Simulation summary

compound	system	functional	remark	result
short-circuited RhAl/PbZr0.5Ti0.5O3/RhAl (001) heterostructure with Rh-terminated RhAl and with PbZr0.5Ti0.5O3 in the tetragonal P4mm phase	16 cation planes thick, ending in (Zr,Ti)O2 below and PbO above, ordered alloy, CsCl-type RhAl strained to fit the film, abrupt single-domain model, polarized away from the top interface, at the interface that the polarization points away from	r²SCAN+rVV10	not checked against measurements; the electrode is strained by up to 5.2%	interfacial separation (outermost film cations to first electrode plane) 2.54 Å; interface-plane rumpling on the electrode side 0.16 Å; net charge of the nearer electrode half by Bader partitioning, normalised to interface area 1.21 e/nm²; mean Bader charge on the outermost oxygen atoms of the film -1.14 e; z(outermost O) − z(outermost cations) in the film (z pointing outward) 0.52 Å
slab of Pca2_1 HfO2(111) in contact on both sides with the (111) surface of short-circuited palladium electrodes	6 cation planes thick, fcc Pd strained to fit the film, abrupt single-domain model, polarization counted from cubic fluorite, at the interface that the polarization points away from	r²SCAN+rVV10	not checked against measurements	interfacial separation (outermost film cations to first electrode plane) 2.97 Å; interface-plane rumpling on the electrode side 0.16 Å; net charge of the nearer electrode half by Bader partitioning, normalised to interface area 0.65 e/nm²; mean Bader charge on the outermost oxygen atoms of the film -1.23 e; z(outermost O) − z(outermost cations) in the film (z pointing outward) 1.08 Å
Ru/o-Hf0.5Zr0.5O2/Ru stack in short circuit ((111)-oriented Pca2_1 film, (0001)-oriented metal)	6 cation planes thick, ordered alloy, hcp Ru strained to fit the film, abrupt single-domain model, polarization counted from cubic fluorite, with Sc in place of all the outermost cations and 1/2 O removed for each outermost cation at its top interface, polarized toward the top interface, at the interface that the polarization points toward	r²SCAN+rVV10	not checked against measurements	interfacial separation (outermost film cations to first electrode plane) 2.68 Å; interface-plane rumpling on the electrode side 0.15 Å; net charge of the nearer electrode half by Bader partitioning, normalised to interface area -1.40 e/nm²; mean Bader charge on the outermost oxygen atoms of the film -1.26 e; z(outermost O) − z(outermost cations) in the film (z pointing outward) 0.93 Å
a shorted capacitor of polar (Pca21) HfO2 (001) between Ti-ended TiN(111) electrodes	8 cation planes thick, rock-salt TiN strained to fit the film, abrupt single-domain model, polarization counted from cubic fluorite, with 1 O removed for each outermost cation at its top interface, polarized away from the top interface, at the interface that the polarization points toward	r²SCAN+rVV10	not checked against measurements	interfacial separation (outermost film cations to first electrode plane) 2.60 Å; interface-plane rumpling on the electrode side 0.24 Å; net charge of the nearer electrode half by Bader partitioning, normalised to interface area 4.00 e/nm²; mean Bader charge on the outermost oxygen atoms of the film -1.34 e; z(outermost O) − z(outermost cations) in the film (z pointing outward) 1.39 Å
a shorted capacitor of polar (Pca21) ZrO2 (001) between Mo(110) electrodes	8 cation planes thick, bcc Mo strained to fit the film, abrupt single-domain model, polarization counted from cubic fluorite, with 1/2 O removed and 1/2 F added for each outermost cation at its top interface, polarized toward the top interface, at the interface that the polarization points away from	r²SCAN+rVV10	not checked against measurements	interfacial separation (outermost film cations to first electrode plane) 2.80 Å; interface-plane rumpling on the electrode side 0.28 Å; net charge of the nearer electrode half by Bader partitioning, normalised to interface area 3.12 e/nm²; mean Bader charge on the outermost oxygen atoms of the film -1.24 e; z(outermost O) − z(outermost cations) in the film (z pointing outward) 1.51 Å
W/o-Hf0.5Zr0.5O2/W stack in short circuit ((001)-oriented Pca2_1 film, (110)-oriented metal)	8 cation planes thick, ordered alloy, bcc W strained to fit the film, single domain, polarization counted from cubic fluorite, with Ge in place of all the outermost cations at its top interface, polarized toward the top interface, at the interface that the polarization points toward	r²SCAN+rVV10	not checked against measurements; an interface reacted	interfacial separation (outermost film cations to first electrode plane) 2.39 Å; interface-plane rumpling on the electrode side 0.31 Å; net charge of the nearer electrode half by Bader partitioning, normalised to interface area 5.22 e/nm²; mean Bader charge on the outermost oxygen atoms of the film -1.18 e; z(outermost O) − z(outermost cations) in the film (z pointing outward) 1.18 Å
short-circuited Ni(001)/wurtzite AlN(0001)/Ni(001) capacitor	8 cation planes thick, fcc Ni strained to fit the film, abrupt single-domain model, at the interface that the polarization points toward	r²SCAN+rVV10	not checked against measurements; the electrode is strained by up to 5.8%	interfacial separation (outermost film cations to first electrode plane) 2.27 Å; interface-plane rumpling on the electrode side 0.20 Å; net charge of the nearer electrode half by Bader partitioning, normalised to interface area -5.77 e/nm²; mean magnetic moment in the electrode's first plane 0.57 μB; mean Bader charge on the outermost nitrogen atoms of the film -2.37 e; z(outermost N) − z(outermost cations) in the film (z pointing outward) -0.61 Å
wurtzite-phase Al0.67Sc0.33N (0001) layer between two grounded Ti-terminated TiN (111) contacts	8 cation planes thick, ordered alloy with zigzag chains of the rarer cation, rock-salt TiN strained to fit the film, abrupt single-domain model, with Nb in place of the metal of the electrode's first plane at its top interface, polarized toward the top interface, at the interface that the polarization points toward	r²SCAN+rVV10	not checked against measurements; the electrode is strained by up to 5.6%	interfacial separation (outermost film cations to first electrode plane) 2.69 Å; interface-plane rumpling on the electrode side 0.23 Å; net charge of the nearer electrode half by Bader partitioning, normalised to interface area -2.05 e/nm²; mean Bader charge on the outermost nitrogen atoms of the film -2.23 e; z(outermost N) − z(outermost cations) in the film (z pointing outward) -0.52 Å
Pca2_1 Hf0.5Zr0.5O2(001) ferroelectric capacitor with Si-terminated CoSi2(001) electrodes under short-circuit boundary conditions	8 cation planes thick, ordered alloy, fluorite-type CoSi2 strained to fit the film, abrupt single-domain model, polarization counted from cubic fluorite, with 1/2 O removed and 1/2 F added for each outermost cation at its top interface, polarized toward the top interface, at the interface that the polarization points toward	r²SCAN+rVV10	not checked against measurements; the electrode is strained by up to 5.1%	interfacial separation (outermost film cations to first electrode plane) 2.34 Å; interface-plane rumpling on the electrode side 0.20 Å; net charge of the nearer electrode half by Bader partitioning, normalised to interface area -1.35 e/nm²; mean Bader charge on the outermost fluorine atoms of the film -0.80 e; mean Bader charge on the outermost oxygen atoms of the film -1.50 e; z(outermost F) − z(outermost cations) in the film (z pointing outward) -0.21 Å